Simulation summary

We ran r2SCAN+rVV10 on SiBr4 on a Si(100)-(2×1) slab whose dimer atoms each carry one Cl (not dissociated, surface concentration 0.85E14 cm-2) and found that its shortest non-bonded adsorbate Br to surface Cl distance is 3.64 Å and its maximum adsorption-induced Br–Si bond length change is 0.005 Å.